| formula | symmetry | case | functional | DFT+U+V bandgap Eg (r2SCAN functional) [eV] |
|---|---|---|---|---|
| orthorhombic Cu2O4NF | Fdd2, No. 43 | element: Cu | r²SCAN+U+V (U and V by linear response) | 3.13 |